formula  space group  system  method  remark  result
Al2SSe2  I4_1md  sulfur-site tellurium (Te_S), 1 out of 6  r2SCAN+rVV10  -  substitutional energy 1.04 eV
BaMgSi  Pnma  neutral silicon-site vacancy (V_Si), 24-atom supercell, referenced to the pure elements  r2SCAN meta-GGA  -  ΔEf 2.16 eV
BiSbSe2Te  P2_1/m  2D slab, 2-layer stack  HSE06+D3  -  electron affinity (EA) 4.63 eV
Mg2VNi9  P4/mmm  Ta substituting for V, 1 in 4  r2SCAN+rVV10  doubtful: the average over energy may be far from the value at the Fermi level itself, and can even change the other way  near-Fermi-level density of states (DOS, window half-width ≈ 0.4 eV) 0.656 states/eV per atom; DOS spin polarization near EF -49.90 %
Zr6N5  C2/m  -  r2SCAN meta-GGA  -  separation of the closest pair of atoms 2.222 Å
PbCd2STe2  P3m1  -  r2SCAN meta-GGA  -  calculated widest band gap in the vicinity of the Fermi level 1.227 eV; calculated electronic gap between occupied and empty levels 1.227 eV
Y2ScN3  P-3m1  (11-20) slab, t_film = 6.7 Å  SOGGA  -  calculated minimum direct energy gap 1.216 eV
Cu2HgGeSTe3  Cm  (010) slab, t_film = 12.7 Å  DFT (PBEsol)  -  VBM depth below vacuum 5.02 eV